{"formula": "SrNbO₃", "sg": "Pm3̄m", "case": "with the lattice vectors of SrTiO₃", "xc": "DFT-LDA", "average DOS within approximately ±0.2 eV of the Fermi level [states/eV per atom]": 0.202}
{"formula": "wurtzite ZnO", "sg": "P63mc", "observed": "shear modulus 43 GPa (wurtzite, single crystal, average computed from measured stiffnesses), Young's modulus 123.6 GPa (single crystal, 298 K), Poisson's ratio 0.358 (hexagonal, 293 K, polycrystal average from single-crystal data), longitudinal speed of sound 6.4 km/s (300 K)", "xc": "PBE+D3(BJ)", "VRH shear modulus G [GPa]": 39.29, "E_VRH [GPa]": 107.5, "E − EZB [meV/atom]": -6.27, "Hill-averaged Poisson ratio": 0.368, "longitudinal wave velocity of the polycrystalline aggregate [km/s]": 5.797}